Compound, Space group, Case, Method, Theoretical band-gap energy [eV]
KMgBiCl6, P312, under 3 GPa, DD-RSH-CAM, 6.19